Simulation summary

According to PET-OMAD-S (machine-learned potential), In4N2PAs in I-4 (+1.5% biaxial strain in the (001) plane) has a lowest ω_opt(Γ) (< 0 if imaginary) of 71.44 cm-1.
At the PET-OMat-S (machine-learned potential) level, hexagonal Ti6ZnAs2 in P-62m, No. 189 shows a lowest ω_opt(Γ) (< 0 if imaginary) of 113.1 cm-1.
According to rev-vdW-DF2, orthorhombic BN in Fmm2, No. 42 (at a pressure of 1.5 GPa) has a lowest ω_opt(Γ) (< 0 if imaginary) of 736.8 cm-1.
According to SevenNet-0 (machine-learned potential), tetragonal CaAg2SiSe4 in I-42m, No. 121 has a lowest ω_opt(Γ) (< 0 if imaginary) of -46.82 cm-1.
At the GGA-PBEsol level, Sr2La2O2S3 in C2/m shows a lowest ω_opt(Γ) (< 0 if imaginary) of 77.32 cm-1, an average high-frequency dielectric constant of 4.812 and a directionally averaged long-wavelength refractive index of 2.194.
At the r²SCAN level, monoclinic InGaBAlP4 in Pm, No. 6 (under uniaxial strain of -1.2% in the [001] direction) shows a lowest ω_opt(Γ) (< 0 if imaginary) of 67.54 cm-1.
At the GGA-PBEsol level, awaruite (Ni3Fe) ((001) biaxial strain, ε∥ = +2.4%, ε⊥ = 0) shows a lowest ω_opt(Γ) (< 0 if imaginary) of 182.8 cm-1.
According to GFN1-xTB (tight binding), monoclinic Sn3SiGe4 in Cm, No. 8 (at a pressure of 2 GPa) has a lowest ω_opt(Γ) (< 0 if imaginary) of -34.81 cm-1.
According to PET-OMat-S (machine-learned potential), rhombohedral InAl4P2Sb3 in R3m, No. 160 has a lowest ω_opt(Γ) (< 0 if imaginary) of 31.10 cm-1, a lattice thermal conductivity at room temperature, averaged over x, y and z of 8.046 W m⁻¹ K⁻¹, an in-plane (⊥ c) lattice thermal conductivity at room temperature of 10.78 W m⁻¹ K⁻¹, a c-axis phonon thermal conductivity κph at room temperature of 2.571 W m⁻¹ K⁻¹ and an average κL at room temperature (isotopically pure) of 8.107 W m⁻¹ K⁻¹.
According to r²SCAN, orthorhombic Nb2WSi6 in C222, No. 21 has a lowest ω_opt(Γ) (< 0 if imaginary) of 151.7 cm-1.
According to r²SCAN, orthorhombic LaLu3S4F4 in Imm2, No. 44 has a lowest ω_opt(Γ) (< 0 if imaginary) of 57.39 cm-1, an average high-frequency dielectric constant of 5.340 and a directionally averaged long-wavelength refractive index of 2.311.
According to GGA-PBEsol, RbKBr2F2 in Cmcm has a lowest ω_opt(Γ) (< 0 if imaginary) of 43.79 cm-1, an average high-frequency dielectric constant of 2.853 and a directionally averaged long-wavelength refractive index of 1.689.
According to r²SCAN, hexagonal SrPd2In in P63/mmc, No. 194 (under uniaxial strain of +1% in the [11-20] direction) has a lowest ω_opt(Γ) (< 0 if imaginary) of 36.41 cm-1.
According to HSE, tetragonal ScTiCu4In2 in P4/mmm, No. 123 has a lowest ω_opt(Γ) (< 0 if imaginary) of 60.00 cm-1.
At the HSE level, trigonal HfNbSi2C4 in P3m1, No. 156 ((0001) biaxial strain, ε = -0.75%) shows a lowest ω_opt(Γ) (< 0 if imaginary) of 51.95 cm-1.
According to r²SCAN, rhombohedral Cr3N2 in R-3m, No. 166 has a lowest ω_opt(Γ) (< 0 if imaginary) of 160.0 cm-1.